* CsH2As [Amm2]: PBEsol mean electronic relative permittivity 4.577, long-wavelength refractive index (mean over directions) 2.139
* FrK2I2Cl [Cm]: r²SCAN mean electronic relative permittivity 2.645, long-wavelength refractive index (mean over directions) 1.626
* BiSbS2Te [Cm]: r2SCAN+D3(BJ) (remark: doubtful) mean electronic relative permittivity 17.35, long-wavelength refractive index (mean over directions) 4.165
* KBaHgBi [#216]: PBEsol (remark: doubtful) mean electronic relative permittivity 20.65, mean lattice thermal conductivity at 300 K 0.439 W/(m K), mean lattice thermal conductivity at 300 K with a single isotope of each element 0.440 W/(m K), long-wavelength refractive index (mean over directions) 4.544
* CdZn7S7Se [P3m1]: PBEsol (remark: doubtful) mean electronic relative permittivity 6.410, mean lattice thermal conductivity at 300 K 7.552 W/(m K), lattice thermal conductivity across the c axis at 300 K 8.887 W/(m K), lattice thermal conductivity along the c axis at 300 K 4.881 W/(m K), mean lattice thermal conductivity at 300 K with a single isotope of each element 7.940 W/(m K), long-wavelength refractive index (mean over directions) 2.532
* Pb4CdSTe4 [R-3m]: PBEsol (remark: doubtful) mean electronic relative permittivity 25.69, mean lattice thermal conductivity at 300 K 0.975 W/(m K), lattice thermal conductivity across the c axis at 300 K 0.925 W/(m K), lattice thermal conductivity along the c axis at 300 K 1.074 W/(m K), mean lattice thermal conductivity at 300 K with a single isotope of each element 0.976 W/(m K), long-wavelength refractive index (mean over directions) 5.068
* Na₂S₂O₅ [#11]: PBEsol mean electronic relative permittivity 2.640, long-wavelength refractive index (mean over directions) 1.625
* HgSb2Se2Cl2 [C2/m]: r²SCAN (remark: doubtful) mean electronic relative permittivity 7.994, long-wavelength refractive index (mean over directions) 2.827